Simulation summary

## Sr2SbSnAs (space group P21/m, no. 11)
PET-MAD-S 1.6 (machine-learned potential) results
isotropic shear modulus μ (Hill approximation): 14.36 GPa
Young's modulus (Voigt–Reuss–Hill average): 37.67 GPa
Poisson's ratio (Voigt–Reuss–Hill average): 0.312
longitudinal wave velocity of the polycrystalline aggregate: 3.340 km/s
vt (polycrystal): 1.746 km/s
elastic Debye temperature θD: 178.4 K

## Nb6Mo2WPt3 (space group Immm, no. 71)
PET-OMat-S (machine-learned potential) results
isotropic shear modulus μ (Hill approximation): 32.81 GPa
Young's modulus (Voigt–Reuss–Hill average): 93.51 GPa
Poisson's ratio (Voigt–Reuss–Hill average): 0.425
longitudinal wave velocity of the polycrystalline aggregate: 4.519 km/s
vt (polycrystal): 1.631 km/s
elastic Debye temperature θD: 214.4 K

## TiTa2Mo (space group F-43m, no. 216)
PET-OMat-S (machine-learned potential) results
isotropic shear modulus μ (Hill approximation): 18.08 GPa
Young's modulus (Voigt–Reuss–Hill average): 52.42 GPa
elastic tensor component C11: 202.9 GPa
elastic tensor component C12: 157.1 GPa
elastic tensor component C44: 15.43 GPa
Poisson's ratio (Voigt–Reuss–Hill average): 0.449

## Ni2HfGe2 (space group I4/mmm, no. 139)
MACE-MPA-0 (machine-learned potential) results
isotropic shear modulus μ (Hill approximation): 50.60 GPa
Young's modulus (Voigt–Reuss–Hill average): 137.3 GPa
elastic tensor component C11: 196.2 GPa
elastic tensor component C12: 123.7 GPa
elastic tensor component C13: 143.9 GPa
elastic tensor component C33: 237.8 GPa

## half-Heusler TiPtSn
r²SCAN results
isotropic shear modulus μ (Hill approximation): 63.00 GPa
Young's modulus (Voigt–Reuss–Hill average): 166.0 GPa
elastic tensor component C11: 220.1 GPa
elastic tensor component C12: 117.4 GPa
elastic tensor component C44: 72.21 GPa
Poisson's ratio (Voigt–Reuss–Hill average): 0.318

## CaBiAsO6 (space group P312, no. 149)
MACE-MPA-0 (machine-learned potential) results
isotropic shear modulus μ (Hill approximation): 47.44 GPa
Young's modulus (Voigt–Reuss–Hill average): 123.3 GPa
largest normal-mode wavenumber at the simulation cell's Brillouin-zone center: 610.8 1/cm
mixing energy relative to CaBi2O6 and CaAs2O6 in the P-31m structure: 19.98 meV/atom
Poisson's ratio (Voigt–Reuss–Hill average): 0.299
longitudinal wave velocity of the polycrystalline aggregate: 5.396 km/s

## KRb2TlCl6 (space group R-3, no. 148)
PET-OMat-S (machine-learned potential) results
isotropic shear modulus μ (Hill approximation): 2.67 GPa
Young's modulus (Voigt–Reuss–Hill average): 7.53 GPa
Poisson's ratio (Voigt–Reuss–Hill average): 0.407
longitudinal wave velocity of the polycrystalline aggregate: 2.379 km/s
vt (polycrystal): 0.942 km/s
elastic Debye temperature θD: 97.58 K

## ZnInAsS (space group R3m, no. 160)
PET-OMAD-S (machine-learned potential) results
isotropic shear modulus μ (Hill approximation): 26.25 GPa
Young's modulus (Voigt–Reuss–Hill average): 68.57 GPa
elastic tensor component C11: 98.70 GPa
elastic tensor component C12: 39.83 GPa
elastic tensor component C13: 35.07 GPa
elastic tensor component C33: 114.4 GPa

## AgIn3P2Se2 (space group P-4m2, no. 115)
PBEsol results
isotropic shear modulus μ (Hill approximation): 20.95 GPa
Young's modulus (Voigt–Reuss–Hill average): 56.28 GPa
elastic tensor component C11: 94.82 GPa
elastic tensor component C12: 33.55 GPa
elastic tensor component C13: 50.37 GPa
elastic tensor component C33: 79.15 GPa

## CdZnAl4O8 (space group F-43m, no. 216)
PBEsol results
isotropic shear modulus μ (Hill approximation): 80.96 GPa
Young's modulus (Voigt–Reuss–Hill average): 213.1 GPa
elastic tensor component C11: 260.2 GPa
elastic tensor component C12: 159.2 GPa
elastic tensor component C44: 111.2 GPa

## In3Ga3Sb2AsP3 (space group Cm, no. 8)
PBEsol results
isotropic shear modulus μ (Hill approximation): 31.65 GPa
Young's modulus (Voigt–Reuss–Hill average): 80.72 GPa
largest normal-mode wavenumber at the simulation cell's Brillouin-zone center: 336.7 1/cm
mixing energy relative to In3Ga3Sb2P4 and In3Ga3Sb2As4 in the Cm structure: 1.363 meV/atom
Poisson's ratio (Voigt–Reuss–Hill average): 0.275
empirically estimated Vickers hardness: 4.780 GPa

## Pd3PtGe4 (space group Pm, no. 6)
PET-MAD-S 1.6 (machine-learned potential) results
isotropic shear modulus μ (Hill approximation): 50.69 GPa
Young's modulus (Voigt–Reuss–Hill average): 133.7 GPa
largest normal-mode wavenumber at the simulation cell's Brillouin-zone center: 229.5 1/cm
mixing energy relative to PtGe and PdGe in the Pnma structure: -10.20 meV/atom
Poisson's ratio (Voigt–Reuss–Hill average): 0.319
longitudinal wave velocity of the polycrystalline aggregate: 4.308 km/s